Simulation summary

ordered GaTe0.5Se0.25S0.25 [P3m1], Sb dopant on a S site (SbS), 1/4 substitution / DFT-LDA (remark: doubtful) / net magnetic moment of the simulation cell (spin only) 0.001 Bohr magnetons / maximum site-projected spin moment 0.000 Bohr magnetons
Li3CrO4 (lithium chromium oxide) [Pmn21], F dopant on an O site (FO) (site 2 of 3), dopant: F, 6.25% / r²SCANh (remark: doubtful) / net magnetic moment of the simulation cell (spin only) 5 Bohr magnetons
SnF4 [I4/mmm], O substituting for F (1-fold site), under +0.8% of biaxial strain in the (001) plane, 5% O / rev-vdW-DF2 / net magnetic moment of the simulation cell (spin only) 1 Bohr magnetons
ordered WSe1.5Te0.5 [P-3m1], I dopant on a Se site (ISe) (site 1 of 3), 1/18 substitution / GGA-PBEsol (remark: doubtful: the moment doesn't fit the electron count, so bands are partly filled on this k-mesh) / net magnetic moment of the simulation cell (spin only) 0.546 Bohr magnetons / maximum site-projected spin moment 0.108 Bohr magnetons
EuMnCoAs2 (europium manganese cobalt arsenide) [I-4m2], Ge dopant on an As site (GeAs), dopant: Ge, 25% / GGA-PBEsol / net magnetic moment of the simulation cell (spin only) 13.11 Bohr magnetons / maximum site-projected spin moment 6.641 Bohr magnetons
Ge7Si [P3m1], P substituting for Si, 1 in 4 / SCAN (remark: doubtful) / net magnetic moment of the simulation cell (spin only) 0.377 Bohr magnetons / maximum site-projected spin moment 0.038 Bohr magnetons
HfS2, Sb substituting for S in a sheet, 7.14% Sb / GGA-PBEsol (remark: doubtful: the moment doesn't fit the electron count, so bands are partly filled on this k-mesh) / net magnetic moment of the simulation cell (spin only) 0.555 Bohr magnetons / maximum site-projected spin moment 0.122 Bohr magnetons
Cs2PtF6 [Fm-3m], O substituting for F, 16.7% O / MS2 / net magnetic moment of the simulation cell (spin only) 1 Bohr magnetons / maximum site-projected spin moment 0.384 Bohr magnetons
SnGeSiN4 [Cc], Ga dopant on a Sn site (GaSn), 1/4 substitution / GGA-PBE / net magnetic moment of the simulation cell (spin only) 0.986 Bohr magnetons / maximum site-projected spin moment 0.062 Bohr magnetons
ordered In0.5Al0.5Sb [P3m1], neutral Sb-site vacancy (VSb) (next to 1 Al and 3 In), 36-atom supercell / optB88-vdW (remark: doubtful) / net magnetic moment of the simulation cell (spin only) 0.012 Bohr magnetons / maximum site-projected spin moment 0.001 Bohr magnetons
LiC [Immm], B substituting for C, 1 in 16 / PW91 / net magnetic moment of the simulation cell (spin only) 1 Bohr magnetons / maximum site-projected spin moment 0.486 Bohr magnetons
BaSrTi2O6 [R3m], neutral Ti vacancy (site 1 of 2), 30-atom cell / optB88-vdW / net magnetic moment of the simulation cell (spin only) 3.975 Bohr magnetons / maximum site-projected spin moment 0.739 Bohr magnetons
BNbO4 [I41/amd], neutral Nb-site vacancy (VNb), 36-atom supercell / DFT-LDA / net magnetic moment of the simulation cell (spin only) 5 Bohr magnetons / maximum site-projected spin moment 0.585 Bohr magnetons
In2Ga3AlN6 (indium gallium aluminum nitride) [P3m1], C dopant on a N site (CN) (site 6 of 6), 1/24 substitution / r²SCAN+D3(BJ) (remark: doubtful: the moment doesn't fit the electron count, so bands are partly filled on this k-mesh) / net magnetic moment of the simulation cell (spin only) 0.625 Bohr magnetons / maximum site-projected spin moment 0.196 Bohr magnetons
ordered In0.75Ga0.25N [P3m1], neutral In-site vacancy (VIn) (site 2 of 3), 32-atom supercell / HSE / net magnetic moment of the simulation cell (spin only) 3 Bohr magnetons / maximum site-projected spin moment 0.579 Bohr magnetons
anatase TiO2, neutral O-site vacancy (VO), 30-atom supercell / GGA-PBEsol (remark: doubtful) / net magnetic moment of the simulation cell (spin only) 0.392 Bohr magnetons / maximum site-projected spin moment 0.040 Bohr magnetons
ordered In0.25Ga0.75As [P-43m], neutral native As interstitial (As_i), 32-atom supercell / r²SCAN / net magnetic moment of the simulation cell (spin only) 1 Bohr magnetons / maximum site-projected spin moment 0.145 Bohr magnetons
Bi2Te2S, neutral Te-on-Bi antisite in a sheet, 35-atom cell / GGA-PBE (remark: doubtful) / net magnetic moment of the simulation cell (spin only) 0.500 Bohr magnetons / maximum site-projected spin moment 0.084 Bohr magnetons
ScGaAlN3 (scandium gallium aluminum nitride) [Imm2], neutral N-site vacancy (VN) (site 2 of 3), 30-atom supercell / revPBE (remark: doubtful) / net magnetic moment of the simulation cell (spin only) 0.260 Bohr magnetons / maximum site-projected spin moment 0.033 Bohr magnetons
ordered Zr0.5Ti0.5O2 [Pmc21], N dopant on an O site (NO) (next to 1 Ti and 2 Zr), 1/16 substitution / r²SCAN / net magnetic moment of the simulation cell (spin only) 1 Bohr magnetons / maximum site-projected spin moment 0.599 Bohr magnetons
WSe2 (tungsten selenide), Ga dopant on a W site (GaW) in a sheet, 1/12 substitution / GGA-PBE (remark: doubtful: the moment doesn't fit the electron count, so bands are partly filled on this k-mesh) / net magnetic moment of the simulation cell (spin only) 0.592 Bohr magnetons / maximum site-projected spin moment 0.065 Bohr magnetons
ordered Zr0.5Ti0.5S1.5Se0.5 [P3m1], P dopant on a S site (PS) (site 3 of 3), 1/12 substitution / vdW-DF-cx (remark: doubtful) / net magnetic moment of the simulation cell (spin only) 0.242 Bohr magnetons / maximum site-projected spin moment 0.036 Bohr magnetons
ZrS2 (zirconium sulfide), As dopant on a S site (AsS) in a sheet, +1% in-plane biaxial strain, 12.5% As doping / HSE (remark: doubtful: a missing or small moment may come from starting with too little spin, or none) / net magnetic moment of the simulation cell (spin only) 0.000 Bohr magnetons / maximum site-projected spin moment 0.000 Bohr magnetons
O3-NaTiO2 [R-3m], neutral Ti vacancy, 28-atom cell / PW91 (remark: doubtful) / net magnetic moment of the simulation cell (spin only) 2.725 Bohr magnetons